{"compound": "gas-phase dissociation CF3OCF3⁻ (in loosely held pieces) → CF3O + CF3⁻", "system": "parent molecule: bis(trifluoromethyl) ether", "method": "ωB97M-V//ωB97X-D3(BJ)", "remark": "not checked against measurements", "dissociation energy at 0 K [eV]": 2.90}
{"compound": "Cu", "space_group": "Fm-3m", "system": "Al-S pair (Al on Cu's site and S on Cu's site), 108-site supercell, 2.83 Å apart, on lattice sites 2.53 Å apart, sharing 4 host neighbours", "method": "r²SCAN", "shortest S-Cu distance [Å]": 2.37, "displacement of S off the lattice site [Å]": 0.24}
{"compound": "SiCl3CH3/PtSi(011), Si-terminated, axes b < a < c", "method": "rev-vdW-DF2", "remark": "this method missed its lab check on binding energies", "harmonic free energy of adsorption at 10 Pa (200 °C) [eV]": 0.80, "harmonic free energy of adsorption at 10 Pa (300 °C) [eV]": 1.04, "harmonic free energy of adsorption at 10 Pa (400 °C) [eV]": 1.27}
{"compound": "amorphous oxide of Ga and Zn in the atomic ratio 1:5", "system": "O atom (bonded to 4 Zn; 2.88 Å from the defect) at an O vacancy holding one H (charge +1; as H on metal; the missing O was bonded to 2 Ga and 1 Zn; nearest metals Ga at 1.7 Å, Zn at 1.8 Å, Ga at 3.0 Å, Zn at 3.5 Å and Zn at 3.5 Å)", "method": "LAK on r²SCAN geometries", "remark": "such values missed their lab check; a learned potential made the glass; includes a lasting rearrangement of the glass", "quadrupole coupling C_Q of ¹⁷O [MHz]": 1.34}
{"compound": "bcc Mo", "method": "r²SCAN (VASP)", "remark": "not checked against measurements", "ballistic conductance per area (across the (001) plane) [×10¹⁵ S/m²]": 1.22, "ballistic conductance per area (across the (110) plane) [×10¹⁵ S/m²]": 1.14, "ballistic conductance per area (across the (111) plane) [×10¹⁵ S/m²]": 1.19, "ballistic conductance per area (mean over all planes) [×10¹⁵ S/m²]": 1.19}
{"compound": "the gas-phase dissociation YCl2Br⁺ → YClBr + Cl⁺", "method": "ωB97M-V//ωB97X-D3(BJ)", "remark": "not checked against measurements", "dissociation energy at 0 K [eV]": 8.17}
{"compound": "La-doped tetragonal (P42/nmc) ZrO2 with La on 18.8% of cation sites and compensating vacancies on 4.69% of O sites", "system": "stress-free, one quasi-random Zr26La6O61 cell", "method": "HSE", "remark": "not checked against measurements; the tetragonal cell is distorted, and is tetragonal only on average; nearer to cubic than to tetragonal", "mean optical permittivity": 4.55}
{"compound": "AlH2I on Al-terminated Al3Ti(110)", "method": "rev-vdW-DF2", "remark": "this method missed its lab check", "adsorption energy (negative if bound) [eV]": -2.06, "formation energy (against Al(s), HI(g) and H2(g)) [eV]": -2.12}
{"compound": "reaction dmbd* + O* → CH3C(CH)C(CH2)CH3* + OH* on Ru(10-11)", "system": "dmbd: 2,3-dimethylbutadiene", "method": "optB88-vdW//rev-vdW-DF2", "remark": "not checked against measurements", "reaction energy (each species adsorbed separately) [eV]": 0.28}
{"compound": "gaseous GeH2(NHMe2)", "system": "name: (dimethylamine)dihydridogermanium", "method": "ωB97M-V without VV10//ωB97X-D3(BJ)", "remark": "not checked against measurements", "mean static electronic polarizability [Å³]": 11.6}
{"compound": "amorphous oxide of Ga and Zn in the atomic ratio 2:1", "system": "interstitial H (charge 0; as H on metal; nearest metals Zn at 1.8 Å, Zn at 1.9 Å, Zn at 2.8 Å, Zn at 3.1 Å and Ga at 3.3 Å)", "method": "r²SCAN", "remark": "not checked against measurements; a learned potential made the glass; this form is never the stable one in HSE06", "standard deviation of the whole ESR pattern from In, Ga and H hyperfine splittings [mT]": 16.9, "standard deviation of the whole ESR pattern from In, Ga and H hyperfine splittings (without the nucleus that adds most) [mT]": 0.8, "participation ratio of the spin (as a share of a cell of about 170 atoms)": 0.030}
{"compound": "amorphous InGaZnO4 cooled from the melt at 270 K/ps", "system": "O atom (bonded to 2 In and 1 Zn at 1.92 to 2.12 Å), defect-free, quenched sample 6", "method": "r²SCAN", "remark": "such values missed their lab check; a learned potential made the glass", "quadrupole coupling C_Q of ¹⁷O [MHz]": 3.11, "field-gradient asymmetry η": 0.78}
{"compound": "gaseous Ge(NMe2)4", "system": "name: tetrakis(dimethylamino)germane", "method": "ωB97X-D3(BJ)", "zero-point energy [eV]": 9.029}
{"compound": "TiSi2", "space_group": "Fddd", "system": "randomly distributed substitutional Ge on Si sites, 6.2 per 100 lattice sites, or 9% of the Si sites", "method": "GGA-PBEsol", "density [g/cm³]": 4.45, "volume change from the perfect crystal with as many sites (uncertain by 0.5 points or more) [%]": 1.4}
{"compound": "gas-phase dissociation Rh(EtCp)(CO)2 → Rh(EtCp)(CO) + CO", "method": "PBE0-D3(BJ)//ωB97X-D3(BJ)", "remark": "not checked against measurements; a ground state's spin is unsure", "bond dissociation energy at 0 K [eV]": 2.41}
{"compound": "single W adatom on W(110) at −1.5% biaxial strain", "method": "transition-state theory on PBEsol with r²SCAN+rVV10's prefactor", "remark": "not checked against measurements", "rate per path of hopping in the easiest direction (25 °C) [s⁻¹]": 0.00022, "rate per path of hopping in the easiest direction (100 °C) [s⁻¹]": 0.34, "rate per path of hopping in the easiest direction (250 °C) [s⁻¹]": 1500, "rate per path of hopping in the easiest direction (400 °C) [s⁻¹]": 150000}
{"compound": "unpassivated, adsorbate-free Si(001) surface, 2×1", "system": "reaction Si2H6(g) → Si2H5* + H* (dissociative adsorption; Si2H5 goes to the C atom and H to the Si atom) at the two atoms of one dimer (bare Si and bare C), 2.36 nm² cell", "method": "RPBE//r²SCAN+rVV10", "remark": "r2SCAN+rVV10 missed its lab check on barriers", "activation barrier (from the adsorbed state) [eV]": 0.16, "transition-state energy (relative to the separated reactants) [eV]": 0.38, "reverse barrier [eV]": 1.78, "overall barrier (largest rise from any state to a later one) [eV]": 0.38}
{"compound": "short-circuited capacitor of tetragonal P4mm BaTiO3(001) with Rh-terminated RhAl(001) electrodes", "system": "16 cation planes thick, ending in TiO2 below and BaO above, CsCl-type RhAl strained to fit the film, abrupt single-domain model, polarized toward the top interface, reached by spontaneous reversal from the opposite polarity, planes counted from the interface that the polarization points away from", "method": "r²SCAN+rVV10", "remark": "not checked against measurements; the electrode is strained by up to 5.7%", "out-of-plane polar cation-anion offset in cation plane 7 [Å]": 0.15, "out-of-plane polar cation-anion offset in cation plane 8 [Å]": 0.13, "out-of-plane polar cation-anion offset in cation plane 9 [Å]": 0.15, "out-of-plane polar cation-anion offset in cation plane 10 [Å]": 0.13, "out-of-plane polar cation-anion offset in cation plane 11 [Å]": 0.15, "out-of-plane polar cation-anion offset in cation plane 12 [Å]": 0.13}
{"compound": "HfF4(100) carrying one additional HfF4 formula unit", "system": "reaction HfBr2* + F* + SiBr4(g) → HfBr3* + SiFBr3(g) at the added Hf atom (originally bonded to 6 F), 1.52 nm² cell", "method": "rev-vdW-DF2//r²SCAN+rVV10", "remark": "not checked against measurements", "reaction energy of the ligand's uptake [eV]": -0.17}
{"compound": "polar orthorhombic (Pca21) ZrO2 with La on 12.5% of the cation sites and F on 6.25% of the anion sites", "system": "stress-free, one quasi-random Zr28La4O60F4 cell, single domain, axis 1 the long one and 3 along the polarization as counted from fluorite", "method": "r²SCAN+rVV10", "clamped-ion piezoelectric constant e33 [C/m²]": 0.54, "internal-strain part of the piezoelectric constant e33 [C/m²]": -1.92, "clamped-ion elastic constant C33 [GPa]": 394}
{"compound": "α-cristobalite SiO2(101) with 4.9 Q3 silanols (single Si-OH) per nm²", "system": "reaction O-H* + SiCl4 → O-SiCl3* + HCl (first ligand exchange), 1.63 nm² cell", "method": "transition-state theory on rev-vdW-DF2//r²SCAN+rVV10", "remark": "r2SCAN+rVV10 missed its lab check on barriers", "log10 of the rate constant of crossing the barrier in s⁻¹ (from the adsorbed state, 300 °C)": 3.9, "log10 of the rate constant of crossing the barrier in s⁻¹ (from the adsorbed state, 400 °C)": 5.0}
{"compound": "gas-phase reaction MnCp(CO)2(NCMe) → MnCp(CO)2 + MeCN", "system": "NCMe: acetonitrile", "method": "a collision-limit estimate on CCSD(T)//PBE0-D3(BJ)", "remark": "not checked against measurements; a ground state's spin is unsure", "log10 of an upper bound on the high-pressure rate constant in s⁻¹ (200 °C)": 3.4, "log10 of an upper bound on the high-pressure rate constant in s⁻¹ (300 °C)": 6.1, "log10 of an upper bound on the high-pressure rate constant in s⁻¹ (400 °C)": 8.0}
{"compound": "Y_Hf in free-standing monolayer 1T-HfS2", "method": "r²SCAN+rVV10+SOC", "remark": "depends on the cell's size; such values missed their lab check", "transition level above valence band (+1/0) [eV]": -0.77, "transition level below conduction band (+1/0) [eV]": 2.33, "transition level relative to the vacuum level (+1/0) [eV]": -7.41}
{"compound": "c-BN", "system": "As at the B position (As(B)), neutral, 1e20 defects/cm³", "method": "PBEsol (partly with r²SCAN force constants) + T-matrix and Boltzmann transport", "remark": "the same calculation in r2SCAN missed its lab check; from a small supercell, whose images affect the defect strongly", "lattice thermal conductivity at 300 K (free paths limited by boundaries to 20 nm) [W/(m K)]": 51.1, "lattice thermal conductivity at 300 K (free paths limited by boundaries to 100 nm) [W/(m K)]": 107, "lattice thermal conductivity at 300 K (free paths limited by boundaries to 1000 nm) [W/(m K)]": 165}